When Dy$_2$Mn$_3$Co$_7$ (space group P-6m2) is calculated with r2SCAN meta-GGA, the D$_{calc}$ is 8.61 g/cm3, the ΔE vs. competing phases is 46 meV/atom and the DOS at the Fermi level is 0.58 per eV per atom. We ran r2SCAN meta-GGA on In$_2$HfO$_5$ (space group P2$_1$/c) and found that its D$_{calc}$ is 8.17 g/cm3, its ΔE vs. competing phases is 73 meV/atom and its cohesive energy is 5.68 eV per atom. When Ag2Ge2RuS5 (space group R-3m) is calculated with r2SCAN+rVV10, the D$_{calc}$ is 5.50 g/cm3, the ΔE vs. competing phases is 215 meV/atom, the cohesive energy is 3.84 eV per atom and the DOS at the Fermi level is 0.62 per eV per atom. When Y$_2$BiO$_5$ (space group P1) is calculated with r2SCAN+rVV10, the D$_{calc}$ is 6.77 g/cm3, the ΔE vs. competing phases is 20 meV/atom and the cohesive energy is 6.10 eV per atom. We ran r2SCAN+rVV10 on Hg$_2$Cd$_3$Se$_5$ (space group P3m1) and found that its D$_{calc}$ is 6.57 g/cm3, its ΔE vs. competing phases is 11 meV/atom, its cohesive energy is 2.43 eV per atom and its DOS at the Fermi level is 0.00 per eV per atom. We ran r2SCAN meta-GGA on Ba$_7$Lu$_3$Bi$_5$O$_{24}$ (space group P2$_1$/m) and found that its D$_{calc}$ is 7.91 g/cm3, its ΔE vs. competing phases is 31 meV/atom and its cohesive energy is 5.11 eV per atom. When VSeF$_2$ (space group I4/mmm) is calculated with r2SCAN+U+rVV10, the D$_{calc}$ is 3.84 g/cm3 and the ΔE vs. competing phases is 67 meV/atom. When CdCo$_3$S$_4$ (space group P3m1) is calculated with r2SCAN+rVV10, the D$_{calc}$ is 4.43 g/cm3, the ΔE vs. competing phases is 70 meV/atom and the cohesive energy is 4.07 eV per atom.